When the (110) face of Y5PdAl4 [P4/mmm] (5.0 Å film) is calculated with r2SCAN+SOC, the mean density of states in a window of roughly ±0.2 eV centred on EF is 0.761 states/eV per atom.
When the (10-10) face of PdPtGe [P63mc] (3.5 Å film) is calculated with r2SCAN+SOC, the mean density of states in a window of roughly ±0.2 eV centred on EF is 0.367 states/eV per atom.
When Rh4Cu [I4/m] is calculated with r2SCAN+SOC, the mean density of states in a window of roughly ±0.2 eV centred on EF is 1.126 states/eV per atom.
We ran DFT (LDA) on CaMgLa2 [P4/mmm] and found that its mean density of states in a window of roughly ±0.2 eV centred on EF is 1.161 states/eV per atom and its Fermi-surface average of vF is 2.450 10⁵ m/s.
We ran r2SCAN+SOC on the (100) surface of IrAu2Zn5 [I4/mmm] (6.0 Å film) and found that its mean density of states in a window of roughly ±0.2 eV centred on EF is 0.281 states/eV per atom.
We ran DFT-r2SCAN on Hf3ZrC2N2 [C2/m] and found that its mean density of states in a window of roughly ±0.2 eV centred on EF is 0.224 states/eV per atom.
We ran WC on the (001) face of VGe [P213] (4.8 Å film) and found that its mean density of states in a window of roughly ±0.2 eV centred on EF is 0.758 states/eV per atom.
We ran HSEsol on the (101) face of BaCaZn [P4/nmm] (11.1 Å film) (remark: doubtful) and found that its mean density of states in a window of roughly ±0.2 eV centred on EF is 0.966 states/eV per atom.